formula & symmetry & expt. & method & enthalpy of formation [eV per atom] \\
\hline
rhombohedral Ba2 Bi1 Lu1 O6 & R3̄ & - & DFT-r2SCAN & -2.68 \\
tetragonal Hg1 N2 Th2 & I4/mmm & - & DFT-r2SCAN & -1.51 \\
orthorhombic Hg3 Se1 Te2 & Imm2 & - & r²SCAN+rVV10 & -0.18 \\
orthorhombic Al1 Co3 Mn2 & Cmmm & - & DFT-r2SCAN & -0.27 \\
half-Heusler NdPdBi & - & - & DFT-r2SCAN & -1.07 \\
monoclinic Ga7 In1 N8 & Cm & - & DFT-r2SCAN & -0.54 \\
MgAl₂O₄ spinel & - & formation enthalpy = -2299.9 kJ/mol (spinel) & r²SCAN+U & -3.34 \\
monoclinic Cl1 In1 S1 & P2₁/c & - & r²SCAN+rVV10 & -1.08 \\
monoclinic Nb₆C₅ & - & - & DFT-r2SCAN & -0.70 \\
Zr4BN & I-4m2 & - & DFT-r2SCAN & -0.84 \\
monoclinic Sb3 Se6 Y1 & P2₁/m & - & r²SCAN+rVV10 & -0.74 \\
orthorhombic P1 Rh1 Sc1 & Pnma & - & r²SCAN+rVV10 & -1.41 \\
Pd3Pb2Te & Cmcm & - & DFT-r2SCAN & -0.35 \\
monoclinic Cd1 Cu2 Ge1 Se2 Te2 & C2 & - & DFT-r2SCAN & -0.31 \\
tetragonal O3 W1 & P4/nmm & O3 W1 (P21/c): formation enthalpy = -201.45 kcal/mol (298 K, yellow form) & DFT-r2SCAN & -2.28 \\
NaCu3As2 & C2/m & - & r²SCAN+rVV10 & -0.20 \\
Cu2CdGeTeS3 & Cm & - & DFT-HSE06 & -0.45 \\
Ca2GeO4 & Pnma & - & r²SCANh & -2.81 \\
A15 Mo3Ge & Pm-3n & formation enthalpy = -21 kJ/mol & DFT-r2SCAN & -0.16 \\
monoclinic S2 Se2 Y3 & C2/m & - & DFT-r2SCAN & -2.29 \\
Sr3Zn4Al2 & C2/m & - & DFT-r2SCAN & -0.26 \\
rhombohedral Mg3 Rh3 Sn1 & R3̄m & - & DFT-r2SCAN & -0.58 \\
cubic O1 Sc1 Y3 & Pm3̄m & - & DFT-r2SCAN & -1.19 \\
LiZnF3 & R3c & - & DFT-r2SCAN & -2.82 \\
wolframite-type MgWO4 & P2/c & formation enthalpy = -1515.1 kJ/mol (298 K) & r²SCANh & -2.64 \\
orthorhombic Pd4 Si2 Sr1 & Cmmm & - & DFT-r2SCAN & -0.67 \\
monoclinic Ag1 O3 Te1 & P2₁/m & - & r²SCANh & -0.79 \\
tetragonal Al1 Cu8 & I4/mmm & - & DFT-r2SCAN & -0.09 \\
cubic In2 O7 V2 & Fd3̄m & - & DFT-r2SCAN & -2.21 \\
rhombohedral C2 Nb3 & R3̄m & - & DFT-r2SCAN & -0.64 \\
rhombohedral Bi2 Se4 Sr1 & R3̄m & - & rev-vdW-DF2 & -0.86 \\
Hf2Ga3 & Fdd2 & - & DFT-r2SCAN & -0.57 \\